Simulation summary

| crystal | space group | case | method | result |
|---|---|---|---|---|
| YHO2 | Pmn2_1 | - | MACE-MPA-0 (machine-learned potential) | ΔHf -2.8 eV per atom |
| Sn3Si3Ge10 | Imm2 | neutral antisite Ge on the Sn sublattice (GeSn) (next to 2 Ge and 2 Si), 32-atom cell, chemical potentials of the pure elements | PBE | ΔEf 0.0 eV |